Simulation summary

compound  symmetry  case  theory  result
SnRe₃C  No. 221  -  r2SCAN  DOS within ~0.2 eV of EF 0.986 states/eV per atom
Co₇Mn  No. 35  +1% uniaxial strain along [100]  PBE  DOS within ~0.2 eV of EF 1.184 states/eV per atom; spin polarization ratio near the Fermi energy -30.29 %; highest spin moment of any atom 2.702 Bohr magnetons; strain energy per atom 0.773 meV atom⁻¹; stress along the uniaxial loading direction (positive for tension) 2.050 GPa
cubic perovskite SrNbO3  Pm-3m  -  PBE  DOS within ~0.2 eV of EF 0.230 states/eV per atom
NbY₂Te₂S  No. 164  on the lattice of Y2SbTe2S  LDA  DOS within ~0.2 eV of EF 0.926 states/eV per atom